According to HSE06 hybrid DFT, the Ta<sub>3</sub>Mo(0 1 0) surface (P2<sub>1</sub>/m) (6.9 Å film) has a DOS within ~0.2 eV of E<sub>F</sub> of 0.765 states/eV per atom.

At the DFT-LDA level, In2Ga2P3As (P1) shows a calculated largest spacing between adjacent energy levels near the Fermi level of 0.218 eV and a calculated E<sub>gap</sub> (HOMO-LUMO) of 0.218 eV.

According to vdW-DF3-opt2, a neutral hydrogen interstitial in Ti<sub>5</sub>In<sub>2</sub> (C2/m) (28-atom cell, Ti-rich) (remark: doubtful: it includes the strain energy of another functional's geometry) has an energy of formation of -0.87 eV.

According to HSE06 hybrid DFT, sodium incorporated on the mercury sublattice in cinnabar-type HgSe (1 in 12) has a ΔE<sub>sub</sub> of -0.11 eV.

At the r2SCAN meta-GGA level, chromium incorporated on the molybdenum sublattice (6-fold site) in HfMoCN (P31m) (11.1% Cr) shows a DOS within ~0.4 eV of E<sub>F</sub> of 0.415 states/eV per atom.

At the SOGGA level, a neutral Nb-on-Ta antisite in TaNb6In (Pm-3) (32-atom cell, from the pure elements) (remark: doubtful: it includes the strain energy of another functional's geometry) shows an energy of formation of 0.15 eV.

At the DFT-LDA level, Ga substituting for Pt (next to 3 Cu and 9 Pt) in Pt6Pd2Cu (P-6m2) (16.7% Ga) shows a DOS within ~0.4 eV of E<sub>F</sub> of 1.064 states/eV per atom.

According to GGA-PBEsol, ScPt<sub>5</sub>Zn<sub>4</sub> (P4/mmm) has an atomic volume of 14.5 Å3/atom.

According to r2SCAN meta-GGA, tin incorporated on the antimony sublattice in Sr<sub>2</sub>Rh<sub>5</sub>Sb<sub>4</sub> (Fmmm) (1 in 12) has a unit-cell edge length a of 5.915 angstrom, a b-axis length of 10.55 angstrom, a c of 15.58 angstrom, a mean dopant-site bond length (CN = 5) of 2.645 angstrom and a per-atom volume change ΔV/V<sub>0</sub> of -0.056 %.

At the PBEsol+DMFT level, the MnNi<sub>5</sub>(1 0 0) surface (Cmmm) (5.2 Å film) shows a long-time d-shell moment in the paramagnet (maximum over sites) of 3.955 Bohr magnetons and a largest equal-time local magnetic moment of any d shell of 4.034 Bohr magnetons.

According to GGA-PBEsol, Eu2O2S (P-3m1) has a ΔH<sub>f</sub> of -2.73 eV per atom.

At the WC level, the VNi<sub>2</sub>Al<sub>3</sub>(1 1 0) surface (P4/mmm) (5.9 Å film) (remark: doubtful) shows a work function of 4.39 eV.

At the HSE06 hybrid DFT level, ordered Sc<sub>2</sub>Ga<sub>0.5</sub>Al<sub>0.5</sub>N (P-6m2) shows a calculated band gap E<sub>g</sub> of 0.00 eV.

At the PBEsol+DMFT level, a (100) film of Mn2Ga5 (about 9 Å thick, with Sn for the outermost Ga) shows a long-time d-shell moment in the paramagnet (maximum over sites) of 2.915 Bohr magnetons and a largest equal-time local magnetic moment of any d shell of 3.209 Bohr magnetons.

At the GGA-PBEsol level, a neutral vacant magnesium site (7-fold site) in Mg<sub>6</sub>La<sub>2</sub>Si<sub>3</sub> (P31m) (66-atom cell, from the pure elements) shows an energy of formation of 1.53 eV.

At the rVV10 level, aluminum incorporated on the indium sublattice in Bi2Te3-type In<sub>2</sub>Te<sub>3</sub> (R-3m) (1 in 14) shows a ΔE<sub>sub</sub> of -0.12 eV.

At the SevenNet-l3i5 (machine-learned potential) level, V<sub>2</sub>CuNi (C2/m) (remark: doubtful: it relaxed to a cell whose proportions differ from the given one's by over 8%) shows an atomic volume of 12.0 Å3/atom.

At the vdW-DF3-opt2 level, the Cs<sub>2</sub>CaF<sub>4</sub>(0 0 1) surface (I4/mmm) (22.1 Å film) shows a surface energy per unit area of 0.23 J m⁻².

According to MEAM (force field), the MnFe<sub>2</sub>Ni(11-20) surface (P3m1) (6.1 Å film) has a surface energy per unit area of 2.06 J m⁻².

At the optPBE-vdW level, the Ti<sub>4</sub>SiC<sub>2</sub>Sb(11-20) surface (P-6m2) (7.8 Å film) (remark: doubtful: it includes the strain energy of another functional's geometry) shows a surface energy per unit area of 1.92 J m⁻².

At the optB88-vdW level, palladium incorporated on the scandium sublattice in thortveitite (Sc<sub>2</sub>Si<sub>2</sub>O<sub>7</sub>) (C2/m) (25% Pd) shows a net spin magnetisation per cell of 1 Bohr magnetons and a largest on-site spin moment of 0.588 Bohr magnetons.

At the MACE-MPA-0 (machine-learned potential) level, the Hf<sub>2</sub>ZrIn<sub>3</sub>(0 1 0) surface (Cmmm) (19.7 Å film) shows a surface energy per unit area of 1.30 J m⁻².

According to rev-vdW-DF2, Se substituting for N (next to 4 Hf, 1 Nb and 1 Zr) in HfZr3NbN5 (I4mm) (1 in 25) (remark: doubtful: it includes the strain energy of another functional's geometry) has a ΔE<sub>sub</sub> of 4.89 eV.

According to r2SCAN meta-GGA, the Rb<sub>2</sub>AgNbS<sub>4</sub>(0 1 0) surface (Fddd) (10.1 Å film) has a calculated band gap E<sub>g</sub> of 1.61 eV.